Calculated properties

With DFT-r2SCAN, we obtain for the 119Sn Mössbauer effect in ScHfAg2Sn2 (space group P3m1) a mean isomer shift against CaSnO3 or SnO2 of 1.61 mm/s.
With DFT-r2SCAN, we obtain for the 119Sn Mössbauer effect in Sr3ZnSn2 (space group Pnma) a mean isomer shift against CaSnO3 or SnO2 of 1.89 mm/s.
Calculations on the 119Sn Mössbauer effect in Ca3GaSn3 (space group C2/m) with DFT-r2SCAN yield a mean isomer shift against CaSnO3 or SnO2 of 2.03 mm/s.
With DFT-r2SCAN, we obtain for the 119Sn Mössbauer effect in Y3Ru2Sn3 (space group C2/m) a mean isomer shift against CaSnO3 or SnO2 of 1.89 mm/s.
With DFT-r2SCAN, we obtain for the 119Sn Mössbauer effect in Rh4Sn3Te (space group Pm) a mean isomer shift against CaSnO3 or SnO2 of 1.73 mm/s.
Calculations on the 119Sn Mössbauer effect in Mg2PtSn2 (space group C2/m) with DFT-r2SCAN yield a mean isomer shift against CaSnO3 or SnO2 of 1.94 mm/s.
Calculations on the 119Sn Mössbauer effect in Sn6PTe3S2 (space group C2/m) with r2SCAN+rVV10 yield a mean isomer shift against CaSnO3 or SnO2 of 3.35 mm/s.
Calculations on the 119Sn Mössbauer effect in BaAlSn2 (space group Cmcm) with DFT-r2SCAN yield a mean isomer shift against CaSnO3 or SnO2 of 2.15 mm/s.
Calculations on the 119Sn Mössbauer effect in Ca3Ni2Sn2 (space group Pbcm) with DFT-r2SCAN yield a mean isomer shift against CaSnO3 or SnO2 of 1.72 mm/s.
Calculations on the 119Sn Mössbauer effect in Sr2AuGa3Sn4 (space group P-4m2) with DFT-r2SCAN yield a mean isomer shift against CaSnO3 or SnO2 of 2.14 mm/s.
With r2SCAN+rVV10, we obtain for the 119Sn Mössbauer spectrum of CaPb2Sn3Te6 (space group C2/m) a mean isomer shift against CaSnO3 or SnO2 of 3.66 mm/s.
Calculations on the 119Sn Mössbauer spectrum of In2Ga4Sn3 (space group C2/m) with DFT-r2SCAN yield a mean isomer shift against CaSnO3 or SnO2 of 2.60 mm/s.
Calculations on the 119Sn Mössbauer effect in Sr2Zn4Sn3Ge (space group P-4m2) with DFT-r2SCAN yield a mean isomer shift against CaSnO3 or SnO2 of 1.90 mm/s.
With DFT-r2SCAN, we obtain for the 119Sn Mössbauer effect in La2AlSn2 (space group C2/m) a mean isomer shift against CaSnO3 or SnO2 of 1.87 mm/s.
With DFT-r2SCAN, we obtain for the 119Sn Mössbauer effect in ScMn6Sn6 (space group P6/mmm) a mean isomer shift against CaSnO3 or SnO2 of 1.89 mm/s.
Calculations on the 119Sn Mössbauer spectrum of BaNiSn2 (space group Cmmm) with DFT-r2SCAN yield a mean isomer shift against CaSnO3 or SnO2 of 1.99 mm/s.
With DFT-r2SCAN, we obtain for the 119Sn Mössbauer spectrum of La2GaSn2 (space group C2/m) a mean isomer shift against CaSnO3 or SnO2 of 1.92 mm/s.
Calculations on the 119Sn Mössbauer effect in Rh3PtSn4 (space group Pm) with DFT-r2SCAN yield a mean isomer shift against CaSnO3 or SnO2 of 1.74 mm/s.
Calculations on the 119Sn Mössbauer spectrum of SrCuSn2 (space group Cmcm) with DFT-r2SCAN yield a mean isomer shift against CaSnO3 or SnO2 of 1.99 mm/s.
With DFT-r2SCAN, we obtain for the 119Sn Mössbauer effect in TiNbSnN (space group P-6m2) a mean isomer shift against CaSnO3 or SnO2 of 1.98 mm/s.
Calculations on the 119Sn Mössbauer effect in In3Sn4 (space group I4/mmm) with DFT-r2SCAN yield a mean isomer shift against CaSnO3 or SnO2 of 2.91 mm/s.
With DFT-r2SCAN, we obtain for the 119Sn Mössbauer effect in AgInSn (space group Cm) a mean isomer shift against CaSnO3 or SnO2 of 2.57 mm/s.
With DFT-r2SCAN, we obtain for the 119Sn Mössbauer spectrum of Ba2MgSn3 (space group Cm) a mean isomer shift against CaSnO3 or SnO2 of 2.03 mm/s.
With DFT-r2SCAN, we obtain for the 119Sn Mössbauer effect in ScRu3Sn2 (space group P-3m1) a mean isomer shift against CaSnO3 or SnO2 of 1.25 mm/s.
Calculations on the 119Sn Mössbauer spectrum of YIr4Sn6 (space group I-42m) with DFT-r2SCAN yield a mean isomer shift against CaSnO3 or SnO2 of 1.70 mm/s.
With DFT-r2SCAN, we obtain for the 119Sn Mössbauer spectrum of Zr12InSn3 (space group P4/mmm) a mean isomer shift against CaSnO3 or SnO2 of 1.47 mm/s.
Calculations on the 119Sn Mössbauer effect in HgSn2Br4 (space group Cc) with r2SCAN+rVV10 yield a mean isomer shift against CaSnO3 or SnO2 of 3.99 mm/s.
With DFT-r2SCAN, we obtain for the 119Sn Mössbauer effect in Sr2Ag3Sn4Ge (space group P-4m2) a mean isomer shift against CaSnO3 or SnO2 of 2.09 mm/s.
With r2SCAN+rVV10, we obtain for the 119Sn Mössbauer effect in Sn8Sb3 (space group R-3m) a mean isomer shift against CaSnO3 or SnO2 of 2.49 mm/s.
With DFT-r2SCAN, we obtain for the 119Sn Mössbauer effect in SrAu2Sn2 (space group P21/m) a mean isomer shift against CaSnO3 or SnO2 of 2.04 mm/s.
With DFT-r2SCAN, we obtain for the 119Sn Mössbauer effect in Ba4Sn2O (space group P21/m) a mean isomer shift against CaSnO3 or SnO2 of 1.99 mm/s.
With DFT-r2SCAN, we obtain for the 119Sn Mössbauer effect in Mn3Sn2 (space group R-3m) a mean isomer shift against CaSnO3 or SnO2 of 1.88 mm/s.